First-principles data

LAK on r2SCAN geometries predicts that a Ga atom (neighbours O at 1.89, 1.90, 1.91 and 1.96 Å; H at 1.68 Å; nearest metal Zn at 3.04 Å; 1.68 Å from the defect) at interstitial H (charge -1; as H on metal; nearest metals Ga at 1.7 Å, In at 1.9 Å, Zn at 2.2 Å, Ga at 3.0 Å and In at 3.4 Å) in amorphous In-Ga-Zn oxide (In:Ga:Zn = 3:1:2) (remark: such values missed their lab check; a learned potential made the glass; the structure isn't a minimum in HSE06; usually not the lowest form at this charge) has a quadrupole coupling C_Q of ⁷¹Ga of 7.8 MHz and a field-gradient asymmetry η of 0.67.
transition-state theory on r2SCAN+rVV10 gives the reaction C2H2N3* + H2 → triazole + H* at a full inhibitor layer of 1,2,4-triazole (bound by triazole + OH* → C2H2N3* + H2O; 2.7 per nm²) on a-Al<sub>2</sub>O<sub>3</sub> slab with 7.2 surface OH per nm² (1.11 nm² cell, gas at 10 Pa) (remark: this method missed its lab check on layers' densities and losses; one patch of a glass that a learned potential made; the slab has a lower form) a log10 of the net rate per site in s⁻¹, ignoring competing reactions (150 °C) of -29.0, a log10 of the net rate per site in s⁻¹, ignoring competing reactions (250 °C) of -23.0, a log10 of the net rate per site in s⁻¹, ignoring competing reactions (350 °C) of -18.8 and a log10 of the net rate per site in s⁻¹, ignoring competing reactions (450 °C) of -15.9.
HSE06 on r2SCAN geometries predicts that a Zn atom (bonded to 4 O; 2.29 Å from the defect) at interstitial H (charge +1; as a hydroxyl; nearest metals Zn at 2.3 Å, In at 2.6 Å, In at 2.7 Å, In at 2.7 Å and Zn at 3.0 Å) in amorphous In-Ga-Zn-O (In:Ga:Zn = 5:1:3) (remark: such values missed their lab check; a learned potential made the glass; the sign means little, as η is near 1) has a quadrupole coupling C_Q of ⁶⁷Zn of 15.8 MHz.
CCSD(T)//ωB97X-D3(BJ) predicts that the dissociative attachment process e + POCl → O⁻ + PCl in the gas phase (remark: not checked against measurements) has a thermochemical threshold energy at 0 K of 5.10 eV.
LAK + Landauer transport gives the Σ73 (1 1 12)[1-10] symmetric tilt grain boundary in bcc W (remark: the same calculation in r2SCAN missed its lab check) a specific resistance of 0.942 fΩ m², a mean electron reflection probability of 42.3 % and a Landauer conductance per area of 0.4489 ×10¹⁵ S/m².
ωB97M-V//ωB97X-D3(BJ) predicts that the gas-phase ligand exchange SiCl4 + Al(CH3)3 → SiCl3CH3 + Al(CH3)2Cl (remark: not checked against measurements) has an activation enthalpy at 298 K (from separated reactants, singlet path) of 71.3 kJ/mol.
B3LYP-D4/C-PCM predicts that the first intermediate in the aqueous cleavage of the Si-Si bond of Si(SiH3)(PH2)(OH)-SiH3 (a cluster model of silicon with phosphorus) by OH⁻ (3 further explicit waters, etchant at 1 mol/L, associative path; at this point: adduct) has a Si-Si distance (bond to the leaving group) of 2.353 Å.
r2SCAN+rVV10 predicts that GaEt3 adsorbed on β-Si3N4(0001) with 6.0 NH2 and 6.0 NH per nm² (coverage 0.67 per nm², intact) (remark: not checked against measurements) has an adsorption energy (negative if bound) of -1.21 eV.
PBE0-D3(BJ)//ωB97X-D3(BJ) gives gaseous SOCl⁻ (triplet, anion of: chlorooxosulfur) (remark: a ground state's spin is unsure) an electronic energy of the singlet relative to the triplet of 0.05 eV.
PBE0-D3(BJ)//ωB97X-D3(BJ) predicts that the gas-phase dissociative electron attachment e⁻ + Ti(SMe)4 → Ti(SMe)3⁻ (rearranged) + SMe (remark: not checked against measurements) has a thermochemical threshold energy at 0 K of 1.57 eV.
r2SCAN-D4//ωB97X-D3(BJ) gives the gas-phase electron-impact dissociative ionization TiCl(OH)<sub>3</sub> + e⁻ → OH⁺ + TiCl(OH)<sub>2</sub> + 2e⁻ (remark: not checked against measurements) a thermochemical threshold energy at 0 K of 17.63 eV.
r2SCAN meta-GGA predicts that a vacant O site paired with substitutional N on the O site in wurtzite zinc(II) oxide (P6<sub>3</sub>mc) (charge +1, atom: O with 4 Zn at 1.89 to 2.02 Å, 3.2 Å from the defect) has a Bader charge of O (ground state) of -1.26 e and a change in the Bader charge of O (from the perfect crystal) of 0.01 e.